The (11-20) face of ZnCaSbH [R3m] (thickness t = 4.3 Å) was studied in SevenNet-l3i5+D3(BJ) (machine-learned potential), where its surface formation energy equals 0.6 J/m².
The (001) face of WP4 [C2/c] (thickness t = 5.4 Å) was studied in HSE06 (remark: doubtful: it includes the strain energy of another functional's geometry), where its surface formation energy equals 1.2 J/m².
The (100) face of NaO2Cl [C2/c] (thickness t = 5.8 Å) was studied in HSE12 (remark: doubtful: it includes the strain energy of another functional's geometry), where its surface formation energy equals 0.1 J/m².
Within r2SCAN+D4, the (11-20) surface of CdInPSe [R3m] (10.5 Å film) is found to have a surface formation energy of 0.6 J/m².
Within r2SCAN+SOC, the (010) face of ZnCsAs [C2/m] (thickness t = 8.3 Å) (remark: doubtful: it includes the strain energy of another functional's geometry) is found to have a surface formation energy of 0.4 J/m².
Within LDA, the (001) face of CoPTe [P213] (thickness t = 5.8 Å) (remark: doubtful: it includes the strain energy of another functional's geometry) is found to have a surface formation energy of 1.1 J/m².
Within LDA, the (11-20) face of Al5Ag2Ni [R3m] (thickness t = 5.7 Å) (remark: doubtful: it includes the strain energy of another functional's geometry) is found to have a surface formation energy of 1.3 J/m².
Within r2SCAN, the (100) face of Cu3Ge (tricopper germanide) [I4/mmm] (thickness t = 7.3 Å) is found to have a surface formation energy of 1.3 J/m².